optB88-vdW on rev-vdW-DF2 geometries predicts that an ordered monolayer of the carboxylic acid C12H25NO2 (R-COOH → RCOO* + ½ H2, R = 11-aminoundecyl) on bare (110)-oriented NiAl surface (remark: not checked against measurements; a small difference, which magnifies errors) has a reaction energy ΔEr per molecule inserted into the monolayer (from 3.46 to 4.33 molecules/nm², negative if downhill) of -3.6 eV.
hybrid DFT (HSE06) predicts that Rh substituting for Ti (RhTi) in antiferrodistortive strontium titanate (charge +1, spin 1, about C1 symmetry, nucleus: Ti with 6 O at 1.85 to 2.14 Å, 3.99 Å from the atom with the most spin, mean of 2 alike) (remark: hardly checked against measurements for such a metal; some of the distortion may be the host's own) has a smallest-magnitude principal value of the ⁴⁷Ti hyperfine tensor of 0.50 MHz, a principal value of A(⁴⁷Ti) with the second-largest magnitude of 0.56 MHz, a largest-magnitude principal value of the ⁴⁷Ti hyperfine tensor of 0.58 MHz and a core spin-polarisation contribution to the ⁴⁷Ti Fermi contact term of -0.16 MHz.